When MoO2Cl2 adsorbed on a full inhibitor layer of acetic acid (bound by AcOH + OH* → C2H3O2* + H2O; 6.7 per nm²) on amorphous HfO2 with 6.7 OH per nm² (1.19 nm² cell) is calculated with transition-state theory on r²SCAN+rVV10 (remark: not checked against measurements; one patch of a glass that a learned potential made; with estimated vibrations), the activation energy for molecular desorption from the Arrhenius equation at 400 °C is 1.04 eV, the log10 of the frequency factor for molecular desorption in s⁻¹ at 400 °C is 17.9, the log10(k_des/s⁻¹) for molecular desorption at 250 °C is 7.9, the log10(k_des/s⁻¹) for molecular desorption at 400 °C is 10.2 and the log10(k_des/s⁻¹) for molecular desorption at 550 °C is 11.6.
We ran transition-state theory on r²SCAN+rVV10 on ethanol adsorbed on amorphous SiO2 surface with an OH density of 4.1 nm⁻² (1.45 nm² cell) (remark: not checked against measurements; one patch of a glass that a learned potential made; the slab has a lower form) and found that its activation energy for molecular desorption from the Arrhenius equation at 250 °C is 0.90 eV, its log10 of the frequency factor for molecular desorption in s⁻¹ at 250 °C is 17.0, its log10(k_des/s⁻¹) for molecular desorption at 150 °C is 6.3, its log10(k_des/s⁻¹) for molecular desorption at 250 °C is 8.3, its log10(k_des/s⁻¹) for molecular desorption at 350 °C is 9.7 and its log10(k_des/s⁻¹) for molecular desorption at 450 °C is 10.7.
We ran transition-state theory on rev-vdW-DF2//r²SCAN+rVV10 on bis(cyclopentadienyl)dihydridomolybdenum adsorbed on clean Ru(0001) (1.01 nm² cell) (remark: this method missed its lab check on desorption; crowded by its periodic images; the adsorbed molecule has a nearly broken bond) and found that its activation energy for molecular desorption from the Arrhenius equation at 250 °C is 3.88 eV, its log10(k_des/s⁻¹) for molecular desorption at 150 °C is -28.2, its log10(k_des/s⁻¹) for molecular desorption at 250 °C is -19.3, its log10(k_des/s⁻¹) for molecular desorption at 350 °C is -13.4 and its log10(k_des/s⁻¹) for molecular desorption at 450 °C is -9.1.
When bis(ethylcyclopentadienyl)ruthenium adsorbed on a full inhibitor layer of dichlorodimethylsilane (bound by SiMe2Cl2 → SiC2H6Cl* + Cl*; 1.7 per nm²) on bare TiN(100) (1.78 nm² cell) is calculated with transition-state theory on rev-vdW-DF2//r²SCAN+rVV10 (remark: not checked against measurements; with estimated vibrations), the activation energy for molecular desorption from the Arrhenius equation at 250 °C is 0.71 eV, the log10(k_des/s⁻¹) for molecular desorption at 150 °C is 9.7, the log10(k_des/s⁻¹) for molecular desorption at 250 °C is 11.4 and the log10(k_des/s⁻¹) for molecular desorption at 350 °C is 12.5.
When bis(ethylcyclopentadienyl)ruthenium adsorbed on a full inhibitor layer of acetylacetone (enol) (bound by Hacac + OH* → C5H7O2* + H2O; 2.0 per nm²), less one molecule per cell, on amorphous TiO2 with 4.1 OH per nm² (1.46 nm² cell) is calculated with transition-state theory on optB88-vdW//r²SCAN+rVV10 (remark: not checked against measurements; one patch of a glass that a learned potential made; with estimated vibrations), the activation energy for molecular desorption from the Arrhenius equation at 250 °C is 1.10 eV, the log10(k_des/s⁻¹) for molecular desorption at 150 °C is 5.1, the log10(k_des/s⁻¹) for molecular desorption at 250 °C is 7.6 and the log10(k_des/s⁻¹) for molecular desorption at 350 °C is 9.3.
When HfCl4 adsorbed on AlN(0001), with NH2 on three in four of the top Al atoms and NH3 on the rest (1.00 nm² cell) is calculated with transition-state theory on rev-vdW-DF2//r²SCAN+rVV10 (remark: not checked against measurements; the polar slab has an unscreened field), the activation energy for molecular desorption from the Arrhenius equation at 250 °C is 1.20 eV, the log10(k_des/s⁻¹) for molecular desorption at 150 °C is 4.5, the log10(k_des/s⁻¹) for molecular desorption at 250 °C is 7.3, the log10(k_des/s⁻¹) for molecular desorption at 350 °C is 9.1 and the log10(k_des/s⁻¹) for molecular desorption at 450 °C is 10.4.
We ran transition-state theory on optB88-vdW//r²SCAN+rVV10 on HfCl4 adsorbed on a full inhibitor layer of N,N-dimethylaniline (bound by PhNMe2 → C8H10N* + ½ H2; 2.0 per nm²) on clean W(110) (1.48 nm² cell) (remark: not checked against measurements; with estimated vibrations) and found that its activation energy for molecular desorption from the Arrhenius equation at 250 °C is 0.92 eV, its log10(k_des/s⁻¹) for molecular desorption at 150 °C is 7.3, its log10(k_des/s⁻¹) for molecular desorption at 250 °C is 9.4 and its log10(k_des/s⁻¹) for molecular desorption at 350 °C is 10.9.
When MoOCl4 adsorbed on clean Cu(111) (0.88 nm² cell) is calculated with transition-state theory on rev-vdW-DF2//r²SCAN+rVV10 (remark: this method missed its lab check on desorption), the activation energy for molecular desorption from the Arrhenius equation at 250 °C is 2.08 eV, the log10(k_des/s⁻¹) for molecular desorption at 150 °C is -7.8, the log10(k_des/s⁻¹) for molecular desorption at 250 °C is -3.0, the log10(k_des/s⁻¹) for molecular desorption at 350 °C is 0.2 and the log10(k_des/s⁻¹) for molecular desorption at 450 °C is 2.5.
We ran transition-state theory on r²SCAN+rVV10 on (cyclopentadienyl)tris(dimethylamido)hafnium adsorbed on a full inhibitor layer of acetic acid (bound by AcOH + NH2* → C2H3O2* + NH3; 4.3 per nm²) on amorphous Si3N4, surface groups: 4.3 NH2/nm² + 4.3 NH/nm² (1.16 nm² cell) (remark: not checked against measurements; one patch of a glass that a learned potential made; the slab has a lower form; with estimated vibrations) and found that its activation energy for molecular desorption from the Arrhenius equation at 250 °C is 0.76 eV, its log10 of the frequency factor for molecular desorption in s⁻¹ at 250 °C is 19.1, its log10(k_des/s⁻¹) for molecular desorption at 150 °C is 10.0, its log10(k_des/s⁻¹) for molecular desorption at 250 °C is 11.7 and its log10(k_des/s⁻¹) for molecular desorption at 350 °C is 12.9.
When MoCl5 adsorbed on a full inhibitor layer of (dimethylamino)trimethylsilane (bound by SiMe3(NMe2) → SiC4H12N* + CH3*; 0.9 per nm²) on bare amorphous Al2O3 substrate (1.11 nm² cell) is calculated with transition-state theory on optB88-vdW//r²SCAN+rVV10 (remark: not checked against measurements; one patch of a glass that a learned potential made; with estimated vibrations), the activation energy for molecular desorption from the Arrhenius equation at 400 °C is 1.47 eV, the log10(k_des/s⁻¹) for molecular desorption at 250 °C is 3.7, the log10(k_des/s⁻¹) for molecular desorption at 400 °C is 6.9 and the log10(k_des/s⁻¹) for molecular desorption at 550 °C is 8.9.
We ran transition-state theory on HSE06-D3(BJ)//r²SCAN+rVV10 on acetylacetone (enol) adsorbed on Cu2O(100) surface bearing 5.6 bridging OH groups per nm², representing the native oxide of copper (1.43 nm² cell) (remark: not checked against measurements) and found that its activation energy for molecular desorption from the Arrhenius equation at 250 °C is 0.81 eV, its log10(k_des/s⁻¹) for molecular desorption at 150 °C is 8.1, its log10(k_des/s⁻¹) for molecular desorption at 250 °C is 10.0, its log10(k_des/s⁻¹) for molecular desorption at 350 °C is 11.2 and its log10(k_des/s⁻¹) for molecular desorption at 450 °C is 12.1.
We ran transition-state theory on rev-vdW-DF2//r²SCAN+rVV10 on tricarbonyl(trimethylenemethane)ruthenium adsorbed on a full inhibitor layer of butanal (bound by butanal + H* → C4H9O*; 3.0 per nm²), less one molecule per cell, on hydroxylated monoclinic ZrO2(-111), with 4.5 bridging OH per nm² (1.33 nm² cell) (remark: not checked against measurements; with estimated vibrations) and found that its activation energy for molecular desorption from the Arrhenius equation at 250 °C is 0.74 eV, its log10(k_des/s⁻¹) for molecular desorption at 150 °C is 9.5, its log10(k_des/s⁻¹) for molecular desorption at 250 °C is 11.2 and its log10(k_des/s⁻¹) for molecular desorption at 350 °C is 12.3.
When bis(ethylbenzene)molybdenum adsorbed on a full inhibitor layer of bis(dimethylamino)dimethylsilane (bound by SiMe2(NMe2)2 → SiC6H17N2* + ½ H2; 2.0 per nm²) on clean Mo(110) (1.54 nm² cell) is calculated with transition-state theory on optB88-vdW//r²SCAN+rVV10 (remark: not checked against measurements; a structure isn't fully relaxed; with estimated vibrations), the activation energy for molecular desorption from the Arrhenius equation at 250 °C is 0.97 eV, the log10(k_des/s⁻¹) for molecular desorption at 150 °C is 6.9, the log10(k_des/s⁻¹) for molecular desorption at 250 °C is 9.1 and the log10(k_des/s⁻¹) for molecular desorption at 350 °C is 10.6.